Compound  Symmetry  Theory  Remark  ω_max(Γ) [1/cm]
Mo2N2SbTa  P4mm  PET-OMAD-S (machine-learned potential)  without LO-TO splitting  560
CoCuGe2La  I-4m2  PET-OMat-S (machine-learned potential)  without LO-TO splitting  232
TaW2N3  P-6m2  PET-OMat-S (machine-learned potential)  without LO-TO splitting  485
CoFe2Mn2  C2/m  PET-OMat-S (machine-learned potential)  without LO-TO splitting  294
N5Ti2VZr2  Immm  PET-OMat-S (machine-learned potential)  not the ground state; without LO-TO splitting  574
PdNiSi2  P21/m  DFT-PBEsol  without LO-TO splitting  394
GaBNSb  P3m1  PET-MAD-S 1.6 (machine-learned potential)  without LO-TO splitting  841
GaHg2Pb2Pt  R-3m  SevenNet-0 (machine-learned potential)  doubtful: it relaxed to a cell whose proportions differ from the given one's by over 8%; without LO-TO splitting  108
InN2Sc  P3m1  DFT-PBE  without LO-TO splitting  549
Ge3Si2Sn  P3m1  MACE-MPA-0 (machine-learned potential)  without LO-TO splitting  315
Mg2ZnCl6  C2/m  PET-OMat-S+D3(BJ) (machine-learned potential)  without LO-TO splitting  345
O4TaTi  I-4m2  MACE-MPA-0 (machine-learned potential)  without LO-TO splitting  484